{"formula": "HfTiO₄", "sg": "P4̄m2", "case": "pressure: 10 GPa", "xc": "GGA-PBE", "relative volume variation [%]": -5.341}
{"formula": "Na₂La₂SbCl₅", "sg": "I4/mmm", "case": "pressure: 8 GPa", "xc": "PBE+D3(BJ)", "relative volume variation [%]": -19.94}
{"formula": "Li₂Ag₄O₃", "sg": "P3̄m1", "case": "pressure: 6 GPa", "xc": "GGA-PBEsol", "relative volume variation [%]": -6.780}
{"formula": "Zr₅CuPb₃", "sg": "P6₃/mcm", "case": "pressure: 0.5 GPa", "xc": "GGA-PBE", "relative volume variation [%]": -0.482}
{"formula": "TaNbC₂", "sg": "P4/mmm", "case": "pressure: 5 GPa", "xc": "r²SCAN", "relative volume variation [%]": -1.480}
{"formula": "Ba₂PbZr₃O₉", "sg": "P4/mmm", "case": "pressure: 7.5 GPa", "xc": "GGA-PBEsol", "relative volume variation [%]": -4.063}
{"formula": "GeBiSbTe4", "sg": "R-3m", "case": "at 4 GPa", "xc": "r2SCAN+rVV10", "relative volume variation [%]": -8.374}
{"formula": "InGaAsSb", "sg": "R3m", "case": "pressure: 4 GPa", "xc": "GGA-PBE", "relative volume variation [%]": -6.978}
{"formula": "ZrTi₂N₃", "sg": "P3̄m1", "case": "pressure: 2.5 GPa", "xc": "GGA-PBEsol", "relative volume variation [%]": -0.862}
{"formula": "BaAl₂SnO₆", "sg": "R32", "case": "pressure: 4.5 GPa", "xc": "GGA-PBE", "relative volume variation [%]": -2.994}
{"formula": "CoCuSi4", "sg": "R-3m", "case": "at 2 GPa", "xc": "GGA-PBEsol", "relative volume variation [%]": -1.272}
{"formula": "PbCdS₂", "sg": "P3m1", "case": "pressure: 1 GPa", "xc": "GGA-PBE", "relative volume variation [%]": -2.458}